We ran r²SCAN+rVV10 on a neutral K vacancy (site 2 of 2) in K2CdPbO4 [P2/m] (32-atom cell, from the pure elements) (remark: doubtful: it includes the strain energy of another functional's geometry) and found that its defect formation enthalpy ΔHf is 3.69 eV.
When neutral antisite Pd on the Zn sublattice (Pd_Zn) in WPd₆Zn [P4/mmm] (32-atom cell) is calculated with BLYP, the electronic density of states near the Fermi level (within about 0.4 eV) is 0.542 states/eV per atom.
We ran MACE-MPA-0 (machine-learned potential) on YScIr [P6̄2m] and found that its Voigt–Reuss–Hill shear modulus is 27.64 GPa, its polycrystalline Young's modulus (Hill) is 75.44 GPa, its single-crystal elastic constant C11 is 122.3 GPa, its single-crystal elastic constant C12 is 82.22 GPa, its single-crystal elastic constant C13 is 77.55 GPa and its single-crystal elastic constant C33 is 117.9 GPa.
When a neutral Sb vacancy in Zr6BiSb [Pm-3] (32-atom cell) is calculated with DFT-LDA, the electronic density of states near the Fermi level (within about 0.4 eV) is 1.342 states/eV per atom.
When a neutral C vacancy (site 8 of 9) in Ge5Si2C9 [Pm] (32-atom cell, from the pure elements) is calculated with DFT (PBEsol) (remark: doubtful), the defect formation enthalpy ΔHf is 0.16 eV.
When substitutional Ti on the Sc site (Ti_Sc) in Sc₂NiAl₈ [P4/mmm] (1 in 8) is calculated with hybrid DFT (HSE06), the energy of substitution is 0.43 eV.
When RbKMgH₄ [I4mm] is calculated with DFT-LDA, the calculated direct gap Eg,dir is 3.333 eV.
When a (100)-oriented Ag₂Te₂Se surface [C2/m] (13.8 Å film) is calculated with DFT (r2SCAN), the WF is 5.14 eV.
We ran r²SCAN+rVV10 on a neutral In vacancy (next to 6 Ca and 3 Zn) in CaZnIn [P31m] (27-atom cell, from the pure elements) and found that its defect formation enthalpy ΔHf is 0.84 eV.
We ran r²SCAN+SOC on substitutional Cd on the Sb site (Cd_Sb) in Pd₇SnSb₂ [Fmmm] (1 in 6) and found that its electronic density of states near the Fermi level (within about 0.4 eV) is 0.324 states/eV per atom.
We ran DFT (r2SCAN) on Cs₄Ag₂PAs [Amm2] and found that its heat of formation is -0.45 eV atom⁻¹.
We ran PBEsol+D3 on MgZn2Se3 [I-4m2] and found that its hole conductivity effective mass (directional harmonic mean) is 0.307 mₑ.
When a (112̄0)-oriented Zr₄Sn₂CN surface [P3̄m1] (5.0 Å film) is calculated with DFT (r2SCAN), the surface energy per unit area is 1.73 J/m².
When InAl₃As₂Sb₂ [Cm] is calculated with DFT (r2SCAN), the mean nearest-neighbour (NN) distance of aluminum for a coordination number of 4 is 2.585 Å.
When a (0001)-oriented Ba₃Sr₃Ca surface [P6₃/m] (6.9 Å film) is calculated with r²SCAN+SOC, the electronic density of states near the Fermi level (within about 0.2 eV) is 1.943 states/eV per atom.
We ran TASK on Ti2Cr2CN3 [R-3m] and found that its electronic density of states near the Fermi level (within about 0.2 eV) is 0.416 states/eV per atom, its spin polarisation in the vicinity of the Fermi level is 40.91 % and its maximum spin magnetic moment on a single atom is 2.685 μ_B.
When substitutional Ge on the Ga site (Ge_Ga) in Ba₃Zn₄Ga₂ [C2/m] (25% Ge) is calculated with DFT (r2SCAN), the electronic density of states near the Fermi level (within about 0.4 eV) is 0.737 states/eV per atom.
When neutral antisite Pt on the Se sublattice (Pt_Se) (site 4 of 6) in Hf₄PtSe₆Te₄ [P3m1] (45-atom cell, from the pure elements) is calculated with rVV10, the defect formation enthalpy ΔHf is 1.55 eV.
When substitutional Zn on the Al site (Zn_Al) (site 4 of 5) in Ti₄CuAl₅ [P3m1] (1 in 20) is calculated with DFT (PBEsol), the energy of substitution is 0.44 eV.
When a (001)-oriented Ni₂SeTe₂ surface [P1̄] (9.9 Å film) is calculated with DFT (r2SCAN) (remark: doubtful: the cells may differ in a second way, such as a distortion that only some of them made, so their differences needn't come from the stated change), the surface energy per unit area is 0.05 J/m².
We ran DFT (r2SCAN) on CrCo4Ga3 [P4/mmm] and found that its electronic density of states near the Fermi level (within about 0.4 eV) is 0.476 states/eV per atom, its spin polarisation in the vicinity of the Fermi level is 44.54 % and its maximum spin magnetic moment on a single atom is 1.800 μ_B.
When Ba substituting for Sr in SrHg3 [P63/mmc] (25% Ba) is calculated with rSCAN, the electronic density of states near the Fermi level (within about 0.4 eV) is 0.511 states/eV per atom.
When the (100) surface of Fe2CoPt [I-4m2] (7.2 Å film) is calculated with BEEF-vdW, the net magnetization is 1.95 μB per atom.
When Sr₂Pd₅AuGa₂ [P4mm] is calculated with DFT (PBEsol), the R(589 nm) is 60.79 %, the refractive index n (λ = 589 nm) is 2.133, the imaginary part of the refractive index at 589 nm is 3.456, the refractive index n (λ = 193 nm) is 1.134 and the imaginary part of the refractive index at 193 nm is 1.153.
When the (101) surface of VPt [P4/mmm] (6.6 Å film) is calculated with r²SCAN+D3(BJ)-ATM, the surface energy per unit area is 2.62 J/m².
When Zr₅Ti₃N₈ [P4/mmm] is calculated with DFT (PBEsol), the electronic density of states near the Fermi level (within about 0.4 eV) is 0.372 states/eV per atom, the Voigt–Reuss–Hill shear modulus is 173.6 GPa, the polycrystalline Young's modulus (Hill) is 429.5 GPa, the single-crystal elastic constant C11 is 496.9 GPa, the single-crystal elastic constant C12 is 212.6 GPa and the single-crystal elastic constant C13 is 109.0 GPa.
When a (112̄0)-oriented MgCd₃Se₃Te surface [P3m1] (4.4 Å film) is calculated with hybrid DFT (HSE06), the calculated direct gap Eg,dir is 3.182 eV.
We ran r²SCAN+D3(BJ)-ATM on Al₆P₅As [C2] and found that its effective mass of electrons is 0.31 mₑ.
We ran DFT (PBEsol) on a neutral Ta vacancy (next to 12 Ta and 2 Zn) in Ta8Zn [I4/mmm] (27-atom cell, Zn-rich) and found that its defect formation enthalpy ΔHf is 3.07 eV.
When Ag₂HgSI₂ [Cmc2₁] is calculated with DFT (r2SCAN), the heat of formation is -0.39 eV atom⁻¹.
When a (110)-oriented BaPt₂Sb₂ surface [C2/m] (9.5 Å film) is calculated with r²SCAN+rVV10+SOC, the electronic density of states near the Fermi level (within about 0.2 eV) is 0.499 states/eV per atom.
We ran HLE17 on a 2D slab of InSbSe₃ [P3m1] (1 layer) (remark: doubtful) and found that its E_vac − E_VBM is 6.84 eV.